Computed values

Ba₂LaRhO₆ (Fm3̄m, No. 225) / r2SCAN / Curie temperature TC 247 K / TMF 313 K / ΘCW 313 K / bandwidth of the spin-wave dispersion 112 meV